Calculated properties

W-site Hf in amorphous W4N, average over sites / PBEsol on r2SCAN geometries (remark: not checked against measurements; a learned potential made the glass; only 2 sites gave a value; sites were chosen for an easy hop of the host's atom) / defect-pair binding energy with a neighbouring V_W (positive: attractive, negative: repulsive) 0.49 eV / vacancy-hop activation energy relative to W self-diffusion (migration barrier difference minus binding energy) -1.35 eV